{"formula": "initially bare amorphous HfO2, then modified (O replaced by 2 F: 7.5 per nm²)", "case": "recoil ejection of HfF5 from the surface, kick along the outward normal to the group HfF5 as a whole with ligands that it shared with its neighbours, which has 2 Hf-F and 4 F-Hf bonds to the surface and whose Hf lies 1.82 Å below the highest atom, 1.19 nm² cell at 0 K", "xc": "r2SCAN", "remark": "a learned potential made the glass", "mean length of its Hf-F bonds to the surface (before the kick) [Å]": 2.12, "mean length of its F-Hf bonds to the surface (before the kick) [Å]": 2.09, "mean Hf-F bond length within the group (before the kick) [Å]": 2.04, "total Bader charge of the group (before the kick) [e]": -0.74, "Bader charge of the kicked Hf (before the kick) [e]": 2.80, "mean Bader charge of the F bonded to it (before the kick) [e]": -0.77}